First-principles data

1. Na4MgSi2Se6 (C2): PBEsol (remark: doubtful) electron effective mass m* 0.74 m₀
2. rhombohedral Rb2KAg3Bi2 (R-3m, rhombohedral): SOGGA electron effective mass m* 0.26 m₀
3. monoclinic BePbHgSe3 (Cm, monoclinic): TM (remark: doubtful) electron effective mass m* 0.34 m₀
4. Ta2O5 (Pbam), -1% uniaxial strain along [100]: PBEsol electron effective mass m* 0.69 m₀
5. orthorhombic PbSnSSe (Pmm2, orthorhombic): TASK electron effective mass m* 0.23 m₀
6. trigonal BiFe2F9 (P321, trigonal): r2SCAN (remark: not the ground state; doubtful) electron effective mass m* 6.83 m₀
7. orthorhombic Cs2NiBi2 (Cmcm, orthorhombic): r2SCAN electron effective mass m* 0.32 m₀
8. monoclinic C6H4ClNO (P21, monoclinic): rVV10 (remark: doubtful) electron effective mass m* 2.61 m₀
9. orthorhombic TlNbF8 (Amm2, orthorhombic): N12 electron effective mass m* 0.51 m₀
10. Li3NbS2Se2 (Cmm2), +1.6% biaxial strain in the (100) plane, other dimensions held: HSE06 electron effective mass m* 1.73 m₀
11. tetragonal KNbO3: r2SCAN (remark: doubtful) electron effective mass m* 0.43 m₀
12. trigonal Sn2Sb2Te5 (P-3m1, trigonal): LAK (remark: doubtful: the gap is so narrow that the bands may be inverted) electron effective mass m* 0.09 m₀
13. C10H8Br2F2N2Pd (P-1), at 0.5 GPa: r2SCAN+rVV10 electron effective mass m* 1.89 m₀
14. orthorhombic OsC4O4 (Ibam, orthorhombic): r2SCAN+rVV10 (remark: doubtful) electron effective mass m* 1.74 m₀
15. BaSnCl4 (P4/mmm): SCAN electron effective mass m* 0.46 m₀
16. trigonal NaRhS2 (P-3m1, trigonal): PBEsol electron effective mass m* 0.36 m₀
17. CI3F (Pnma): HSE06+D3(BJ) (remark: doubtful) electron effective mass m* 1.90 m₀
18. cubic CTe2 (Pa-3, cubic): HISS (remark: doubtful: the result may have an error that comes from the set-up or the analysis) electron effective mass m* 1.66 m₀
19. Ca3CdO4 (Pmmm): MVS electron effective mass m* 0.38 m₀
20. monoclinic C16H12Te2 (P21/c, monoclinic): LDA (remark: doubtful) electron effective mass m* 9.14 m₀
21. monoclinic C4H3OsO4P (Cc, monoclinic): HSE06+D3 electron effective mass m* 3.53 m₀
22. monoclinic C4H6N6S3 (C2/c, monoclinic): r2SCAN+D3(BJ) (remark: doubtful) electron effective mass m* 4.79 m₀
23. cubic PbSnO3 (Pm-3m, cubic), constrained to the PbTiO3 lattice: r2SCAN+rVV10 electron effective mass m* 0.29 m₀
24. CsHgTlCl6 (P312), +3% uniaxial strain along [11-20], other dimensions held: HSE06 electron effective mass m* 0.84 m₀